Computed values

| Crystal | Space group | System | Method | Remark | Formation energy [eV] |
|---|---|---|---|---|---|
| Hf3Zr3CN5 | P3m1 | neutral missing Hf atom (VHf) (site 1 of 3), 36-site supercell, all Δμ = 0 relative to the elemental phases | r²SCAN+SOC | doubtful | 2.91 |